Crystal	Symmetry	Functional	Bulk modulus B [GPa]
Mg₂Hg₄Se₅S	P1	DFT-PBEsol	51
BaSr₂S₃	C2/c	HSE12s	50
Pd₃Si	I4̄	DFT-PBEsol	200
ScAl3Ge2Se2	I4/mmm	DFT (r2SCAN)	75